Computed values

According to r2SCAN+U+rVV10, TaMnSr2O6 [I4/m] has a largest local moment of 3.30 μ_B, a magnetization of 0.00 T and an energy gain of the FM state over the most stable alternative spin configuration of -6 meV per magnetic atom. According to r²SCAN, AgPbF6 [P-1] has a largest local moment of 0.59 μ_B, a magnetization of 0.00 T and an energy gain of the FM state over the most stable alternative spin configuration of -3 meV per magnetic atom. According to r2SCAN+rVV10, VCsF3 [P63/mmc] has a largest local moment of 2.14 μ_B, a magnetization of 0.00 T and an energy gain of the FM state over the most stable alternative spin configuration of -185 meV per magnetic atom. According to r2SCAN+U+rVV10, Tl2FeCl5 [P4/mmm] has a largest local moment of 4.00 μ_B, a magnetization of 0.00 T and an energy gain of the FM state over the most stable alternative spin configuration of -120 meV per magnetic atom. At the r2SCAN+rVV10 level, FeIn2O5H [R3m] shows a largest local moment of 3.67 μ_B, a magnetization of 0.00 T and an energy gain of the FM state over the most stable alternative spin configuration of -286 meV per magnetic atom. According to r²SCAN, TlMgSc [P63/mmc] (remark: the magnetic order is undecided) has a largest local moment of 0.15 μ_B, a magnetization of 0.00 T, an absolute spin polarisation at the Fermi level of 0.0 % and an energy gain of the FM state over the most stable alternative spin configuration of -2 meV per magnetic atom. At the r²SCAN level, NaCrOS [I41md] shows a largest local moment of 2.53 μ_B, a magnetization of 0.64 T and an energy gain of the FM state over the most stable alternative spin configuration of 6 meV per magnetic atom. At the r²SCAN level, RbRu2O5F [I-4m2] shows a largest local moment of 1.16 μ_B, a magnetization of 0.00 T and an energy gain of the FM state over the most stable alternative spin configuration of -185 meV per magnetic atom. At the r2SCAN+rVV10 level, Pt2Mn3Te6I2 [P-3m1] (remark: the magnetic order is undecided) shows a largest local moment of 4.54 μ_B, a magnetization of 0.15 T and an energy gain of the FM state over the most stable alternative spin configuration of -221 meV per magnetic atom. At the r²SCAN level, LiMn2TeO6 [Pnn2] shows a largest local moment of 3.98 μ_B, a magnetization of 0.00 T and an energy gain of the FM state over the most stable alternative spin configuration of -7 meV per magnetic atom. At the r2SCAN+rVV10 level, WGdBaKO6 [F-43m] shows a largest local moment of 6.83 μ_B, a magnetization of 0.56 T and an energy gain of the FM state over the most stable alternative spin configuration of 0.0 meV per magnetic atom. According to r²SCAN, Co2Rh4GaGe [R-3m] has a largest local moment of 2.01 μ_B, a magnetization of 0.57 T, an absolute spin polarisation at the Fermi level of 31 % and an energy gain of the FM state over the most stable alternative spin configuration of 96 meV per magnetic atom. At the r2SCAN+U level, Cu2NiO3 [C2/m] shows a largest local moment of 1.65 μ_B, a magnetization of 0.00 T and an energy gain of the FM state over the most stable alternative spin configuration of -30.9 meV per magnetic atom. At the r²SCAN level, GaMn3B [Pm-3m] shows a largest local moment of 3.03 μ_B, a magnetization of 1.72 T, an absolute spin polarisation at the Fermi level of 16 % and an energy gain of the FM state over the most stable alternative spin configuration of 54 meV per magnetic atom. According to r2SCAN+U, MnFeGeO4 [Cmc21] (remark: the magnetic order is undecided) has a largest local moment of 4.21 μ_B, a magnetization of 0.59 T and an energy gain of the FM state over the most stable alternative spin configuration of -12 meV per magnetic atom. According to r2SCAN+rVV10, MnC2N2 [P-43m] has a largest local moment of 3.86 μ_B, a magnetization of 0.00 T and an energy gain of the FM state over the most stable alternative spin configuration of -97 meV per magnetic atom. At the r2SCAN+U level, orthorhombic chromium molybdate shows a largest local moment of 2.36 μ_B, a magnetization of 0.00 T and an energy gain of the FM state over the most stable alternative spin configuration of -9 meV per magnetic atom. At the r2SCAN+rVV10 level, ScCrN2 [C2/c] shows a largest local moment of 2.32 μ_B, a magnetization of 0.00 T and an energy gain of the FM state over the most stable alternative spin configuration of -137 meV per magnetic atom. According to PBE, IrEu2H6Cl [R-3m] has a largest local moment of 6.69 μ_B, a magnetization of 1.14 T and an energy gain of the FM state over the most stable alternative spin configuration of 2 meV per magnetic atom. According to r²SCAN, OsBi2LiO6 [P21/c] has a largest local moment of 1.29 μ_B, a magnetization of 0.00 T and an energy gain of the FM state over the most stable alternative spin configuration of -61 meV per magnetic atom. At the r²SCAN level, PtNiCo4 [Amm2] shows a largest local moment of 2.01 μ_B, a magnetization of 1.42 T, an absolute spin polarisation at the Fermi level of 51 % and an energy gain of the FM state over the most stable alternative spin configuration of 130.2 meV per magnetic atom. At the r²SCAN level, MnNbH3 [Cmcm] shows a largest local moment of 1.89 μ_B, a magnetization of 0.00 T, an absolute spin polarisation at the Fermi level of 0.0 % and an energy gain of the FM state over the most stable alternative spin configuration of -69.6 meV per magnetic atom. At the r2SCAN+U level, WMnF5 [I-4] shows a largest local moment of 4.10 μ_B, a magnetization of 0.00 T and an energy gain of the FM state over the most stable alternative spin configuration of -34 meV per magnetic atom. According to HSE06, LiOsWO6 [R3] has a largest local moment of 1.27 μ_B, a magnetization of 0.00 T and an energy gain of the FM state over the most stable alternative spin configuration of -120 meV per magnetic atom. At the r2SCAN+rVV10 level, V2Na2OSe2 [I4/mmm] shows a largest local moment of 1.97 μ_B, a magnetization of 0.00 T and an energy gain of the FM state over the most stable alternative spin configuration of -347 meV per magnetic atom. At the r²SCAN level, EuPS3 [P21/c] shows a largest local moment of 6.86 μ_B, a magnetization of 0.70 T and an energy gain of the FM state over the most stable alternative spin configuration of 1 meV per magnetic atom. According to r²SCAN, ScTi3O6 [R3] (remark: the magnetic order is undecided) has a largest local moment of 0.78 μ_B, a magnetization of 0.32 T, an absolute spin polarisation at the Fermi level of 98 % and an energy gain of the FM state over the most stable alternative spin configuration of 3.5 meV per magnetic atom. According to r2SCAN+U, Ba4NiRe2O12 [R3m] (remark: the magnetic order is undecided) has a largest local moment of 1.67 μ_B, a magnetization of 0.09 T and an energy gain of the FM state over the most stable alternative spin configuration of 0.0 meV per magnetic atom. According to r²SCAN, Gd3GaO6 [Cmc21] has a largest local moment of 6.86 μ_B, a magnetization of 0.00 T and an energy gain of the FM state over the most stable alternative spin configuration of -3 meV per magnetic atom. According to r²SCAN, Fe2Mn2Sr2Ba2O9 [P4/mmm] has a largest local moment of 3.61 μ_B, a magnetization of 0.00 T and an energy gain of the FM state over the most stable alternative spin configuration of -13 meV per magnetic atom. At the r2SCAN+rVV10 level, Ca2FeIrO6 [P21/c] shows a largest local moment of 3.75 μ_B, a magnetization of 0.00 T and an energy gain of the FM state over the most stable alternative spin configuration of -5 meV per magnetic atom. According to r2SCAN+rVV10, PdCsCl3 [Pm-3m] has a largest local moment of 0.74 μ_B, a magnetization of 0.00 T and an energy gain of the FM state over the most stable alternative spin configuration of -55 meV per magnetic atom.